{"compound": "ordered Ba0.5Sr0.5MoO4", "space_group": "No. 119", "method": "r²SCAN", "CBM effective mass [m₀]": 1.17}